r2SCAN predicts that a (100)-oriented surface of C2GeSi2Sn (#44) (7.8 Å film) has a work function of 4.81 eV.

PBE predicts that Pb2S2SeSn (#156) (under +1% of biaxial strain in the (0001) plane) has a length of lattice vector a of 4.303 Å and a unit-cell parameter c of 10.34 Å.

HSE06 gives a nanosheet of S2Sb2SnTe2 (#160) (2 layers) (remark: doubtful: the step to a band edge, which was taken from another method's bands, may not hold here) a computed smallest valence-to-conduction band gap at the same k-point of 0.279 eV.

r2SCAN gives GeN8Si5 (#6) an orientationally averaged effective hole mass (harmonic average) of 1.074 m_e.

PBE+D3(BJ) predicts that AlAsInP (#156) has a computed band gap Eg of 1.27 eV.

PBEsol+D3(BJ) predicts that La substituting for Ba (next to 3 S and 3 Se) in Ba3S2Se (P-6m2) (16.7% La) (remark: doubtful) has a net μ_spin per cell of 0.499 μ_B and a highest spin magnetic moment among all atomic sites of 0.215 μ_B.

r2SCAN predicts that Cl_{C} in CHf2N (#2) (1 in 8) has a length of lattice vector a of 3.271 Å, a lattice parameter b of 5.658 Å, a unit-cell parameter c of 5.663 Å, a mean dopant–neighbour distance over the 6 closest atoms of 2.532 Å and a ΔV_atom/V_atom of 2.547 %.

LDA gives 2H-stannic sulfide an electron band mass of 0.37 m_e.

PBE+D3(BJ) gives a sheet of CuSe (P4/nmm) (2 layers) a work function of 5.45 eV.

PBEsol gives the (010) surface of Hf2ZrC3 (Immm) (6.9 Å film) a work function of 3.95 eV.

PBEsol predicts that a (001)-oriented surface of CoGePdSi (#4) (14.1 Å film) has an E_surf of 1.07 J m⁻².

r2SCAN gives RbCuBr3 (Pbcn) (remark: not the ground state) a net magnetic moment μ of 0.20 μ_B/atom.

PET-MAD-S 1.6 (machine-learned potential) predicts that GaInPSb (#156) has an average volume per atom of 27.4 Å³ per atom.

MEAM (force field) gives the (10-10) surface of L11 PtCu (R-3m) (6.3 Å film) an E_surf of 1.71 J m⁻².

r2SCAN+D3(BJ) predicts that neutral V_{K} (site 2 of 2) in potassium orthotungstate (#12) (28-atom cell, from the pure elements) (remark: doubtful: it includes the strain energy of another functional's geometry) has an energy of formation of 5.92 eV.

HSEsol gives Si substituting for Ga in a sheet of GaAlTe2 (under -0.8% of biaxial strain in its plane, 1 in 9) a computed largest energy gap near the Fermi level of 2.032 eV, a computed gap between the highest occupied and lowest unoccupied levels of 0.000 eV and a highest spin magnetic moment among all atomic sites of 0.133 μ_B.